Computed values

At the DFT-LDA level, O2SnZn (space group P-4m2) shows an E_form of -1.34 eV atom⁻¹.
According to PBEsol+D3(BJ), LaLuO3 (lanthanum lutetium oxide) (space group P21/m) has an E_form of -3.74 eV atom⁻¹.
At the DFT (PBE) level, In4Ga2P5As (space group Pm) shows an E_form of -0.27 eV atom⁻¹.
At the PET-OMat-S (machine-learned potential) level, an ultrathin sheet of ReS4Sn shows an E_form of -0.19 eV atom⁻¹.